Computed values

clean W(110), reaction [C4H10N]* + Hf(NMe2)4 → NMe2* + [C4H10N]Hf(NMe2)3 (Hf(NMe2)4 = tetrakis(dimethylamido)hafnium) at a full inhibitor layer of butylamine (bound by BuNH2 → C4H10N* + ½ H2; 6.1 per nm²), 1.48 nm² surface unit cell, gas-phase pressure of 10 Pa
functional: transition-state theory on rev-vdW-DF2//r2SCAN+rVV10
remark: not checked against measurements; an inhibitor lifts off the surface, over an unknown barrier; from a constrained structure, not a true saddle; the final products' energy is unknown; with estimated vibrations
log10 of the net rate per site in s⁻¹, ignoring competing reactions (150 °C): -96.4
log10 of the net rate per site in s⁻¹, ignoring competing reactions (250 °C): -79.3
log10 of the net rate per site in s⁻¹, ignoring competing reactions (350 °C): -67.6

amorphous SiO2 with 4.1×10¹⁴ OH/cm², reaction Ru(chd)(CO)3 → Ru(chd)(CO)2* + CO (Ru(chd)(CO)3 = tricarbonyl(1,3-cyclohexadiene)ruthenium) at a full inhibitor layer of acetic acid (bound by AcOH + OH* → C2H3O2* + H2O; 3.4 per nm²), supercell area of 1.45 nm²
functional: HSE06-D3(BJ)//r2SCAN+rVV10
remark: not checked against measurements; one patch of a glass that a learned potential made; the slab has a lower form
transition-state energy (relative to the separated reactants): 0.89 eV
activation barrier (from the adsorbed state): 1.64 eV
shift of the transition-state energy by the inhibitor (inhibited less uninhibited surface, each at its best site): 0.10 eV
reaction energy (from the separated reactants to the adsorbed products): 0.68 eV
reaction energy (from the separated reactants to the separated products): 0.97 eV

monoclinic ZrO2 in P21/c, Ge on Zr's site next to a vacancy of O, in its lowest form at each charge
functional: hybrid DFT (HSE06)
remark: not checked against measurements
relaxation volume (charge +2, Fermi level at the valence band top): -2.2 Å³
relaxation volume (charge +2, Fermi level at the conduction band bottom): -3.4 Å³
slope of the formation energy with tensile biaxial strain in the (001) plane (charge +2, Fermi level at the valence band top): 172 meV/%
slope of the formation energy with tensile strain under uniaxial stress along [100] (charge +2, Fermi level at the valence band top): 79 meV/%

trigonal yttrium oxyfluoride, arsenic at the yttrium position
functional: r2SCAN with HSE06 band edges
remark: the host's gap may be too narrow
transition level above valence band (+2/0): 2.47 eV
transition level below conduction band (+2/0): 4.17 eV
transition level above valence band (0/-2): 4.83 eV
transition level below conduction band (0/-2): 1.81 eV

gaseous TaH4⁻, triplet, anion of: tantalum tetrahydride
functional: PBE0-D3(BJ)//ωB97X-D3(BJ)
remark: the singlet is spin-contaminated, so the true gap is probably about twice this
electronic energy of the singlet relative to the triplet: 0.34 eV

H-Ge(100) surface (2×1, 1 H on each dimer atom), etch step (*Ge)2(*GeH)GeH + H2(g) → (*Ge)2GeH2 + *GeH2 (H2 breaking the Ge-Ge dimer bond), in-plane cell area of 1.28 nm²
functional: HSE06-D3(BJ)//r2SCAN+rVV10
remark: its k-points omit Γ, so the gap may be too wide
calculated gap of the thin slab with its surface states (before the step): 1.74 eV
highest occupied level of the slab (before the step, relative to vacuum): -5.11 eV
lowest unoccupied level of the slab (before the step, relative to vacuum): -3.37 eV
calculated gap of the thin slab with its surface states (at the transition state): 1.34 eV
calculated gap of the thin slab with its surface states (with the products adsorbed): 1.85 eV

β-silicon nitride, sulfur at the nitrogen position, 2c Wyckoff site, 3 Si neighbors, mean distance 1.73 Å
functional: DD-RSH-CAM
distance from the S atom to its nearest neighbour, Si (charge +1): 2.11 Å
displacement of the S atom from the lattice site (charge +1): 0.01 Å
distance from the S atom to its nearest neighbour, Si (charge -1): 2.04 Å
displacement of the S atom from the lattice site (charge -1): 0.22 Å

inward diffusion of O at the Al-terminated γ-TiAl(110) surface, indices of the four-atom cell, 1.5 O atoms/nm², from its most stable site on the surface to that up to 2.15 Å deep
functional: BEEF-vdW + harmonic transition-state theory on rescaled rev-vdW-DF2 geometries and vibrations
remark: not checked against measurements
log10 of the rate constant in s⁻¹ (200 °C): -6.3
log10 of the rate constant in s⁻¹ (300 °C): -3.0
log10 of the rate constant in s⁻¹ (400 °C): -0.6

electron-impact fragmentation of MoH2F gas into a rearranged MoH2⁺ cation and the atomic anion F⁻
functional: ωB97M-V//ωB97X-D3(BJ)
remark: not checked against measurements
thermochemical threshold energy at 0 K: 8.90 eV

reaction SiH3Cl* → SiH2Cl* + H* on Si-terminated CoSi2(111) precovered with 5.4 SiCl per nm², A = 1.12 nm²
functional: harmonic transition-state theory on r2SCAN+rVV10//rev-vdW-DF2
remark: the same calculation in rev-vdW-DF2 missed its lab check on clean surfaces' barriers; any barrier to entering the layer is left out; DFT didn't follow the whole path
log10 of the reaction probability per collision from the gas (300 °C, if the layer doesn't block it): -5.2

CH3CH2NHCH3 adsorbed on the Rh (111) facet
functional: optB88-vdW//rev-vdW-DF2
remark: the same calculation in rev-vdW-DF2 missed its lab check on binding energies
harmonic free energy of adsorption at 10 Pa (200 °C): -0.17 eV
harmonic free energy of adsorption at 10 Pa (300 °C): 0.10 eV
harmonic free energy of adsorption at 10 Pa (400 °C): 0.36 eV

bimolecular gas-phase insertion step SiH2 + SiH(CH3)3 → CH3SiH2SiH(CH3)CH3
functional: transition-state theory with Eckart tunneling on ωB97M-V//ωB97X-D3(BJ)
remark: this method missed its lab check on rates; may be far slower at low pressure
log10 of the rate constant in cm³ molecule⁻¹ s⁻¹ (100 °C, high-pressure limit): -20.7
log10 of the rate constant in cm³ molecule⁻¹ s⁻¹ (200 °C, high-pressure limit): -19.3
log10 of the rate constant in cm³ molecule⁻¹ s⁻¹ (300 °C, high-pressure limit): -18.3
log10 of the rate constant in cm³ molecule⁻¹ s⁻¹ (400 °C, high-pressure limit): -17.6

P21/c monoclinic phase of ZrO2 with Bi dopants at 12.5% of cation sites and charge-neutralizing O vacancies at 3.12% of sites, no applied stress, one SQS realization with cell contents Zr28Bi4O62
functional: DFT (PBEsol)
remark: not checked against measurements; the monoclinic phase is strongly distorted
shortest edge of the pseudocubic cell: 5.204 Å
middle edge of the pseudocubic cell: 5.219 Å
longest edge of the pseudocubic cell: 5.407 Å

HfO2 in Pca21, interstitial Co
functional: DFT (r2SCAN)
distance from the Co atom to its nearest neighbour, O (charge +3): 1.86 Å
distance from the Co atom to its nearest neighbour, O (charge +1): 1.93 Å
distance from the Co atom to its nearest neighbour, O (charge 0): 1.92 Å
distance from the Co atom to its nearest neighbour, O (charge -1): 1.85 Å

Ga8Ir3Lu3 in Immm, structure optimized with r2SCAN, axes chosen so that c > b > a
functional: DFT (PBEsol)
ballistic conductance per area (across the (001) plane): 0.268 ×10¹⁵ S/m²
ballistic conductance per area (across the (100) plane): 0.422 ×10¹⁵ S/m²
ballistic conductance per area (across the (010) plane): 0.378 ×10¹⁵ S/m²
ballistic conductance per area (across the (110) plane): 0.425 ×10¹⁵ S/m²
ballistic conductance per area (across the (101) plane): 0.412 ×10¹⁵ S/m²
ballistic conductance per area (across the (011) plane): 0.359 ×10¹⁵ S/m²

amorphous phase of InGaZnO4 (3 K/ps quench), O atom (bonded to 1 In and 2 Ga at 1.80 to 2.25 Å), pristine structure from quench run 2
functional: HSE06 on r2SCAN geometries
remark: such values missed their lab check; a learned potential made the glass; the sign means little, as η is near 1
quadrupole coupling C_Q of ¹⁷O: 5.60 MHz

clean Mo(110), Ti atom (in Cl2Ti; bonded to 2 Cl, and to 4 Mo of the surface) of the adsorbed product of the step TiCl3* → TiCl2* + Cl* (earlier: TiCl4 dissociates at its bond to Cl), coverage = 0.89/nm2
functional: RPBE ΔSCF on r2SCAN+rVV10 geometries
remark: its lab check passed, but had no case like this; its calibration, in a metal, may not carry over; the product may have lower forms; less sure for a transition metal in a compound
core-level Ti 2p3/2 binding energy (from the Fermi level, calibrated to one measured line): 453.87 eV

gaseous TaCl4(NEtMe), name: tetrachloro(ethylmethylamido)tantalum
functional: ωB97X-D3(BJ)
zero-point energy: 3.183 eV

diamond cubic silicon, interstitial technetium atom, charge 0, spin 1/2, about D2d symmetry, nucleus: Tc with 10 Si at 2.43 to 2.74 Å, part of the defect and with the most spin
functional: r2SCAN on HSE06 geometries
remark: not checked against measurements; sensitive to the k-mesh; rough, as it's sensitive to the k-mesh
quadrupole coupling eQVzz/h of ⁹⁹Tc: -16.5 MHz

PtO(a) → Pt(a) + O(a) dissociation step on the Pt(111) facet
functional: optB88-vdW//rev-vdW-DF2
remark: this method puts whole depositions too far uphill
reaction energy (each species adsorbed separately): 0.07 eV

α-Al2O3 in R-3c, Ru on Al's site, net spin 3 μB at charge +2 and 2 μB at charge +1
functional: DD-r2SCAN
remark: such barriers missed their lab check, and real ones can be far lower
classical capture barrier from the configuration-coordinate curves (hole capture at charge +1): 0.36 eV
Marcus capture barrier (hole capture at charge +1): 0.32 eV

elementary step CCHCHC(CC)CC* + * → CCHCHCCC* + C2* on Ru(10-11)
functional: harmonic transition-state theory on r2SCAN+rVV10//rev-vdW-DF2
remark: the same calculation in rev-vdW-DF2 missed its lab check on barriers; the barrier may be far too high, as the path may not begin at the reactant's lowest pose
log10 of the forward rate constant in s⁻¹ (200 °C): 1.5
log10 of the forward rate constant in s⁻¹ (300 °C): 3.7
log10 of the forward rate constant in s⁻¹ (400 °C): 5.2
log10 of the backward rate constant in s⁻¹ (300 °C, per site at unit coverages): -1.7

Ir (iridium) in Fm-3m, [110] compression with full transverse and shear relaxation
functional: RPBE
remark: past the first instability in r2SCAN
true compressive stress (at 20% compressive strain): 176.9 GPa
true compressive stress (at 21% compressive strain): 198.9 GPa
true compressive stress (at 22% compressive strain): 218.1 GPa
true compressive stress (at 24% compressive strain): 267.4 GPa
true compressive stress (at 26% compressive strain): 328.1 GPa
true compressive stress (at 28% compressive strain): 410.1 GPa

Pt5GaP in P4/mmm, r2SCAN structure
functional: DFT (r2SCAN)
remark: the lattice has imaginary phonons at 295 K in one or more functionals
ballistic conductance per area (across the (001) plane): 0.208 ×10¹⁵ S/m²
ballistic conductance per area (across the (100) plane): 0.183 ×10¹⁵ S/m²
ballistic conductance per area (across the (110) plane): 0.187 ×10¹⁵ S/m²
ballistic conductance per area (across the (101) plane): 0.198 ×10¹⁵ S/m²
ballistic conductance per area (across the (111) plane): 0.193 ×10¹⁵ S/m²

ZrO2:(Y,Mo) in the polar Pca2₁ phase, on 12.5% and 6.25% of cation sites respectively, cell relaxed to zero stress, single Zr26Y4Mo2O64 SQS, all units switched together via the tetragonal structure
functional: DFT (LDA)
remark: the same calculation in r2SCAN+rVV10 missed its lab check; probably an upper bound; real films switch at far lower fields
intrinsic coercive field from the path's steepest slope (forward): 12.2 MV/cm
intrinsic coercive field from the path's steepest slope (backward): 13.0 MV/cm

bare Co(0001), ordered monolayer of the phosphonic acid C11H25O4P (R-PO(OH)2 → RPO3H* + ½ H2, R = 11-hydroxyundecyl)
functional: r2SCAN+rVV10 on rev-vdW-DF2 geometries
remark: not checked against measurements; a small difference, which magnifies errors
reaction energy per added molecule (on going from 3.17 to 3.81 per nm², negative if favourable): -3.3 eV
reaction energy per added molecule (on going from 3.81 to 4.76 per nm², negative if favourable): -2.7 eV

atomic I on Si-terminated IrSi(011) (axes b < a < c)
functional: detailed balance with unit sticking on RPBE//rev-vdW-DF2
remark: the same calculation in rev-vdW-DF2 missed its lab check on binding energies
log10 of the desorption rate constant in s⁻¹ (200 °C): -8.4
log10 of the desorption rate constant in s⁻¹ (300 °C): -4.5
log10 of the desorption rate constant in s⁻¹ (400 °C): -1.8

one Mo atom on defect-free freestanding single-layer GaS
functional: HSE06+rVV10 on r2SCAN+rVV10 geometries
remark: the same calculation in r2SCAN+rVV10 missed its lab check
binding energy (at its deepest site, against the free atom, positive if bound): 2.65 eV

one cesium atom on an unsupported, defect-free monolayer of 1H-MoS2, as adsorbed
functional: r2SCAN+rVV10
Bader charge of Cs: 0.91 e
shortest Cs-S distance: 3.40 Å

the reaction HI* → H* + I* on Al-terminated θ-CuAl2(001) precovered with 10.9 F per nm², 1.46 nm² cell
functional: r2SCAN+rVV10//rev-vdW-DF2
remark: the same calculation in rev-vdW-DF2 missed its lab check on clean surfaces' barriers; the layer has a lower arrangement that the search missed; the surface itself rearranges; counts from the reactant's rearranged layer; the top may be too high, as its layer is in a higher form than the reactant's; the search may have missed a lower arrangement of the layer; may include a further rebuilding of the surface; only an estimate, as no saddle converged; the top lies below the separated reactants or products
energy of the transition state less that on the clean surface, both relative to the gas: -0.03 eV

the transition state for diffusion of H into the Si-terminated C54-TiSi2(111) surface, axes a < b < c, the most weakly bound atom of an adsorbed layer of 10.3 H atoms/nm² (7 per cell), with the others left on the surface, between its most stable site on the surface and that up to 2.15 Å deep
functional: rev-vdW-DF2
remark: the clean surface is partly reconstructed; the layer reconstructs the surface, and other reconstructions may be lower
height of H above the clean surface's top atoms: -3.17 Å
distance from H to the nearest Si: 1.69 Å
distance from H to the nearest Ti: 1.74 Å
distance from H to the nearest other H of the layer: 3.92 Å
Bader charge of H: -0.69 e

co-substituted orthorhombic HfO2 (space group Pbcn, No. 60) with cation-site occupancies of 6.25% Al and 3.12% Ti and 1.56% of the O sublattice unoccupied to balance the charge, no applied stress, one SQS realization with cell contents Hf29Al2TiO63
functional: r2SCAN+rVV10
effective coordination number of Al: 5.4
mean bond length of Al: 1.908 Å
effective coordination number of Hf: 5.7
mean bond length of Hf: 2.075 Å
effective coordination number of Ti: 5.6
mean bond length of Ti: 1.957 Å